ZnO (zinc monoxide), complex of a substitutional copper impurity at the zinc site and a substitutional gallium impurity at the zinc site (Cu_{Zn}–Ga_{Zn}), net charge 0 e / r2SCAN / Bader charge of Zn (one atom 4.4 Å from the defect's centre) 1.27 e / Bader charge of Zn (one atom 4.5 Å from the defect's centre) 1.27 e / Bader charge of Zn (one atom 4.7 Å from the defect's centre) 1.27 e / Bader charge of Zn (one atom 5.1 Å from the defect's centre) 1.27 e